crystal  case  functional  remark  thermochemical threshold energy at 0 K [eV]
the gas-phase ion-pair formation e⁻ + Mo(NtBu)(NMe2) → Mo(NtBu)⁻ + NMe2⁺ (rearranged) + e⁻  -  r2SCAN-D4//ωB97X-D3(BJ)  not checked against measurements  8.78
the gas-phase dissociative electron attachment e⁻ + Mg(tBu)2 → Mg(tBu)⁻ + tBu  -  r2SCAN-D4//ωB97X-D3(BJ)  not checked against measurements  0.68
the gas-phase dissociative ionization e⁻ + MoO2Cl(NMe2) → MoO2Cl + NMe2⁺ (rearranged) + 2 e⁻  -  B2GP-PLYP-D3(BJ)//ωB97X-D3(BJ)  not checked against measurements  9.62
gas-phase dissociative ionization e⁻ + AlH(SMe) → AlH + SMe⁺ (rearranged) + 2 e⁻  -  r2SCAN-D4//ωB97X-D3(BJ)  not checked against measurements  10.65
gas-phase dissociative electron attachment e⁻ + Sb(OH)(OiPr)2 → Sb(OH)(OiPr)⁻ + OiPr  -  PBE0-D3(BJ)//ωB97X-D3(BJ)  not checked against measurements  2.10
gas-phase dissociative ionization e⁻ + Ta(NtBu)(NMe2) → Ta(NtBu) + NMe2⁺ (rearranged) + 2 e⁻  -  ωB97M-V//ωB97X-D3(BJ)  not checked against measurements  9.42
gas-phase dissociative electron attachment e⁻ + nacnac → CH3NC(CH3)CHC(CH3)N⁻ + CH3  parent molecule: the neutral radical of the N,N'-dimethyl-2,4-pentanediiminato ligand  CCSD(T)//ωB97X-D3(BJ)  not checked against measurements  1.12
gas-phase ion-pair formation e⁻ + Ti(NMe2)3(SMe) → Ti(NMe2)3⁺ + SMe⁻ + e⁻  -  ωB97M-V//ωB97X-D3(BJ)  not checked against measurements  7.19